Within MACE-MPA-0 (machine-learned potential), PbSn3Te2Se2 in Cmmm is found to have a Hill shear modulus of 19.76 GPa, a modulus of elasticity (Hill average) of 50.84 GPa, a highest Gamma-point phonon wavenumber of the calculated cell of 126.9 cm⁻¹, a polycrystalline Poisson's ratio ν (Hill average) of 0.287, a polycrystalline P-wave velocity of 3.182 km s⁻¹ and a polycrystalline transverse sound velocity of 1.740 km s⁻¹. Within MACE-MPA-0 (machine-learned potential), orthorhombic Zr3C in Immm, No. 71 is found to have a Hill shear modulus of 39.98 GPa, a modulus of elasticity (Hill average) of 106.2 GPa, a polycrystalline Poisson's ratio ν (Hill average) of 0.328, a polycrystalline P-wave velocity of 5.003 km s⁻¹, a polycrystalline transverse sound velocity of 2.529 km s⁻¹ and an elastic Debye temperature θ_D of 316.5 K.